According to r²SCAN, monoclinic titanium pyroarsenate (TiAs2O7) (C2/c, monoclinic) has an electron DOS effective mass of 1.9 m_e, a conduction-band effective DOS at room temperature of 6.4e+19 cm^-3, an E_CB2 − E_CB1 of 0.09 eV, a hole effective mass mp* of 3.9 m_e, a density of states effective mass of holes of 5.5 m_e and a valence band effective density of states Nv at room temperature of 3.2e+20 cm^-3. According to r²SCAN+rVV10, orthorhombic sodium cadmium bromide (Na2CdBr4) (Cmmm, orthorhombic) has an electron DOS effective mass of 0.38 m_e, a conduction-band effective DOS at room temperature of 5.9e+18 cm^-3, an E_CB2 − E_CB1 of 2.27 eV, a hole effective mass mp* of 3.0 m_e, a density of states effective mass of holes of 17 m_e and a valence band effective density of states Nv at room temperature of 1.7e+21 cm^-3. At the r²SCAN level, La2WO6 (Pbca) shows an electron DOS effective mass of 3.9 m_e, a conduction-band effective DOS at room temperature of 1.9e+20 cm^-3, an E_CB2 − E_CB1 of 0.00 eV, a hole effective mass mp* of 5.0 m_e, a density of states effective mass of holes of 6.9 m_e and a valence band effective density of states Nv at room temperature of 4.5e+20 cm^-3. According to r²SCAN+rVV10, TlInICl (R3m) has an electron DOS effective mass of 1.3 m_e, a conduction-band effective DOS at room temperature of 3.9e+19 cm^-3, an E_CB2 − E_CB1 of 1.65 eV, a hole effective mass mp* of 0.33 m_e, a density of states effective mass of holes of 0.35 m_e and a valence band effective density of states Nv at room temperature of 5.1e+18 cm^-3. According to r²SCAN+rVV10, monoclinic Er2Rb2TeS6 (C2/m, monoclinic) has an electron DOS effective mass of 9.9 m_e, a conduction-band effective DOS at room temperature of 7.8e+20 cm^-3, an E_CB2 − E_CB1 of 0.00 eV, a hole effective mass mp* of 1.5 m_e, a density of states effective mass of holes of 4.9 m_e and a valence band effective density of states Nv at room temperature of 2.7e+20 cm^-3. At the r²SCAN level, orthorhombic potassium zinc tin silicide (K4Zn2SnSi) (Amm2, orthorhombic) shows an electron DOS effective mass of 1.1 m_e, a conduction-band effective DOS at room temperature of 2.9e+19 cm^-3, an E_CB2 − E_CB1 of 0.63 eV, a hole effective mass mp* of 1.0 m_e, a density of states effective mass of holes of 1.1 m_e and a valence band effective density of states Nv at room temperature of 3e+19 cm^-3. According to r²SCAN+U+rVV10, trigonal CrCsGe2Cl8 (P-3, trigonal) has an electron DOS effective mass of 4.8 m_e, a conduction-band effective DOS at room temperature of 2.6e+20 cm^-3, a spacing of the two lowest conduction bands in the spin channel of the CBM of 0.06 eV, an exchange splitting between the conduction band minima of the two spin channels of 0.96 eV, a hole effective mass mp* of 3.4 m_e and a density of states effective mass of holes of 3.7 m_e. According to r²SCAN+rVV10, tetragonal PbCs2Br2F2 (I4/mmm, tetragonal) has an electron DOS effective mass of 1.2 m_e, a conduction-band effective DOS at room temperature of 3.2e+19 cm^-3, an E_CB2 − E_CB1 of 0.00 eV, a hole effective mass mp* of 1.0 m_e, a density of states effective mass of holes of 2.1 m_e and a valence band effective density of states Nv at room temperature of 7.6e+19 cm^-3.